{"compound": "Mg3NpN4", "space_group": "P2/c", "method": "r2SCAN", "magnetization M [μ_B/atom]": 0.00}
{"compound": "Sc4SbTe3", "space_group": "R-3m", "method": "r2SCAN+rVV10", "magnetization M [μ_B/atom]": 0.00}
{"compound": "La5SbTe4", "space_group": "I4/mmm", "method": "r2SCAN+rVV10", "magnetization M [μ_B/atom]": 0.00}
{"compound": "Ca5Ta4O15", "space_group": "P-3c1", "method": "HSE06", "magnetization M [μ_B/atom]": 0.00}